Computed values

Within r²SCAN, of the electrons alone, NbO2I (space group No. 11) is found to have a refractive index of 2.518 and a birefringence of 0.267.

K2PtAs2 (space group No. 63) was studied in HSE, where its calculated band gap equals 0.86 eV.

Y2NbRu3 (space group No. 123) was studied in r²SCAN, where its magnetic moment equals 0.00 μB/atom.

Th(SO4)2 (space group No. 126) was studied in r²SCAN, where its electronic permittivity equals 2.78, its lowest optical vibration at Γ equals 81 cm⁻¹ and its highest vibration at Γ, with the longitudinal shift equals 1266 cm⁻¹.